compound, symmetry, case, method, remark, result
IrAl, Pm-3m, "antisite disorder, degree of long-range order η = 0.75, 1 for perfect order, 0 for a random alloy", GGA-PBEsol, "a cell changed shape, which a film might not allow", "g(E_F), electronic density of states per atom at the Fermi level 0.34 states/(eV atom); total energy per atom referenced to the perfect lattice 0.233 eV atom⁻¹"
amorphous indium gallium oxide (1:2 In:Ga) with one O replaced by N, -, "O site, originally CN = 4 with r(O–Ga) = 1.88, 1.94, 2.03, 2.07 Å", r²SCAN, "a learned potential made the glass; not checked against measurements, and a related check on crystals missed; one site in one model", "energy of reaction of ½N2 with the oxygen vacancy of charge 0 to give a filled site of charge -1 (Fermi level at the bottom of the conduction band, negative if energetically favourable) 0.47 eV; energy of reaction of ½N2 with the oxygen vacancy of charge +2 to give a filled site of charge -1 (Fermi level at the bottom of the conduction band, negative if energetically favourable) 0.42 eV"
C-doped Σ5 (001) twist grain boundary of bcc Mo, -, "interstitially segregated, 1.01 solute atoms per square nanometre", r²SCAN, -, minimum C-Mo internuclear distance 2.12 Å; Q_Bader of solute C -1.51 e; normal expansion relative to the clean grain boundary 0.05 Å
gaseous PO2Br⁺, -, "doublet, cation of: bromodioxophosphorus", ωB97X-D3(BJ), -, vibrational zero-point energy 0.217 eV
BHN(C(CH3)(NCH(CH3)2))(CH(CH3)2) adsorbed on Cu(111), -, -, rev-vdW-DF2, -, "d(B_ads–Cu_surf), shortest 2.08 Å; d(H_ads–Cu_surf), shortest 1.69 Å; d(N_ads–Cu_surf), shortest 2.07 Å; B–H bond distance in the adsorbate 1.28 Å; B–N bond distance in the adsorbate 1.46 Å; length of the longest N-C bond within the adsorbed species 1.51 Å"
ZnO, P63mc, "basal 90° Shockley partial, Burgers vector 1/3⟨1-100⟩, line along ⟨11-20⟩, glide plane (0001), lowest core structure found, dipole array with cores 15 Å apart", r²SCAN, "the same calculation in HSE06 missed its lab check; the cell has little or no gap, so it may not be converged; bands overlap or are partly filled", "E_HOMO − E_VBM(bulk) over both dislocation cores, with bulk E_g = 1.26 eV 0.95 eV; lowest empty electronic level of the two cores, referenced to the bulk E_v (E_g,bulk = 1.26 eV) 0.95 eV"
unsupported 5-cation-layer (111) slab cleaved from ferroelectric o-HfO2 (Pca21), -, "c as the polar axis, uptake of 3 H2O per surface plus transfer of 1 H⁺ from the positive to the negative surface, cell area 45 Å²", r2SCAN+rVV10, not checked against measurements, "Δd_1,2/d_bulk (cation layers counted from the positive-polarization face) 0.3 %; Δd_2,3/d_bulk (cation layers counted from the positive-polarization face) 0.0 %; Δd_3,4/d_bulk (cation layers counted from the positive-polarization face) 0.0 %; Δd_4,5/d_bulk (cation layers counted from the positive-polarization face) -0.2 %"
gaseous As(CF3)3, -, name: tris(trifluoromethyl)arsine, ωB97M-V without VV10//ωB97X-D3(BJ), not checked against measurements, mean static electronic polarisability 11.4 Å^3